DFT results

At the LAK on r²SCAN geometries level, 3C-SiC (F-43m) with In on 6.25% of the C sites (3.0×10²¹ cm⁻³) (periodic array of neutral dopants, at the undoped r2SCAN lattice, no spin-orbit coupling) (remark: not checked against measurements; the valence band edge is ill-defined) shows a calculated mean energy of the second-lowest impurity band in the gap (above the valence band edge) of 1.61 eV, a calculated bottom of the second-lowest impurity band in the gap (above the valence band edge) of 1.18 eV, a calculated top of the second-lowest impurity band in the gap (above the valence band edge) of 2.02 eV, a filling of the second-lowest impurity band in the gap of 77 %, a share on In of the second-lowest impurity band in the gap of 32 % and a share on In's neighbors of the second-lowest impurity band in the gap of 25 %.
According to TASK on r²SCAN geometries, R3m InGaZnO4 with 6.25% of the O atoms replaced by Se (3.1×10²¹ cm⁻³) (crystal with Ga and Zn in separate layers, periodic array of neutral dopants, site beside 1 Ga and 3 Zn, at the undoped r2SCAN lattice, site symmetry 3m, no spin-orbit coupling) (remark: not checked against measurements; another form is close in energy, and other methods may prefer it; the valence band edge is ill-defined) has a calculated mean energy of the second-lowest impurity band in the gap (above the valence band edge) of 0.44 eV, a calculated bottom of the second-lowest impurity band in the gap (above the valence band edge) of 0.18 eV, a calculated top of the second-lowest impurity band in the gap (above the valence band edge) of 0.65 eV, a filling of the second-lowest impurity band in the gap of 100 %, a share on Se of the second-lowest impurity band in the gap of 33 % and a share on Se's neighbors of the second-lowest impurity band in the gap of 27 %.
At the TASK on r²SCAN geometries level, hexagonal SiC (4H, P6₃mc) with 3.0×10²¹ Sn atoms/cm³ occupying 6.25% of the C positions (periodically repeated neutral dopants, h site coordinated by 4 Si, r2SCAN lattice constants of the pristine host, site symmetry 3m, no SOC) (remark: not checked against measurements; another form is close in energy, and other methods may prefer it; the doped cell is a semimetal) shows a calculated mean energy of the second-lowest impurity band in the gap (above the valence band edge) of 2.10 eV, a calculated bottom of the second-lowest impurity band in the gap (above the valence band edge) of 1.37 eV, a calculated top of the second-lowest impurity band in the gap (above the valence band edge) of 3.24 eV, a filling of the second-lowest impurity band in the gap of 82 %, a share on Sn of the second-lowest impurity band in the gap of 34 % and a share on Sn's neighbors of the second-lowest impurity band in the gap of 24 %.